Computed values

BaNi2Al9 (#191), copper replacing nickel, 1 in 4 / r2SCAN / lattice parameter along the a axis: 7.941 Å / cell length c: 3.957 Å / average of the 9 shortest interatomic distances from the doping site: 2.506 Å / volumetric strain based on volume per atom: 0.941 %
YZnGa (#186), copper replacing zinc, 1 in 8 / r2SCAN / lattice parameter along the a axis: 4.362 Å / cell length c: 7.244 Å / average of the 3 shortest interatomic distances from the doping site: 2.531 Å / volumetric strain based on volume per atom: -0.299 %